Simulation summary

According to HSE06 hybrid DFT, SrGaBS4 in P4/nbm (remark: doubtful) has a mean electron mass of 0.49 electron masses.
According to HSE06 hybrid DFT, YAlTe3 in P21/m has a mean electron mass of 0.40 electron masses.
At the rVV10 level, As4SOSe4 in Cm shows a mean electron mass of 0.29 electron masses.
At the TASK level, ordered Sb2Te1.25S1.75 in Pm shows a mean electron mass of 0.32 electron masses.
According to rev-vdW-DF2, CsHSe in I4mm has a mean electron mass of 0.39 electron masses.
At the HISS level, GaBiO4 in Cmmm shows a mean electron mass of 0.21 electron masses.
According to r2SCAN meta-GGA, TiSi2C3 in P3m1 (remark: doubtful) has a mean electron mass of 0.79 electron masses.
At the DFT (PBEsol) level, Al2Ga2SiO8 in C2/m shows a mean electron mass of 0.38 electron masses.
According to DFT (PBEsol), ordered Ba0.25Sr0.25Ca0.5O in P4/mmm has a mean electron mass of 0.54 electron masses.
At the r2SCAN meta-GGA level, Pb3CdS4 in R-3m (remark: doubtful) shows a mean electron mass of 0.28 electron masses.
At the LDA+SOC level, LiRhSe2 in P-3m1 (remark: doubtful) shows a mean electron mass of 0.25 electron masses.
At the DFT (PBEsol) level, InCuSnS3 in P21/m shows a mean electron mass of 0.74 electron masses.
According to r2SCAN meta-GGA, HfZr2SnO8 in P-42m has a mean electron mass of 1.17 electron masses.
At the MGGAC level, K4OBrI in I4mm shows a mean electron mass of 0.42 electron masses.
According to DFT (PBEsol), RbYSSe in R3m has a mean electron mass of 0.52 electron masses.
According to BEEF-vdW, MgHfIrAl in F-43m has a mean electron mass of 1.18 electron masses.
According to LMBJ, ordered Cd0.25Zn0.75O in R-3m has a mean electron mass of 0.31 electron masses.
At the DFT (PBEsol) level, Ba5SnS6 in C2/m (remark: doubtful) shows a mean electron mass of 0.45 electron masses.
According to r2SCAN meta-GGA, K3ScNb2O8 in P-3m1 has a mean electron mass of 1.05 electron masses.
At the r2SCAN+rVV10 level, Sn2Bi2Te5 in P-3m1 shows a mean electron mass of 0.16 electron masses.
At the mBEEF level, NaSnGaF6 in P312 shows a mean electron mass of 0.68 electron masses.
According to DFT (PBEsol), Sr4GeSe5 in I4 (remark: doubtful) has a mean electron mass of 0.42 electron masses.
According to rev-vdW-DF2, Sb2S2Te in R-3m has a mean electron mass of 0.13 electron masses.
According to r2SCAN+D4, Cd2MgZn3S2Se4 in P1 has a mean electron mass of 0.15 electron masses.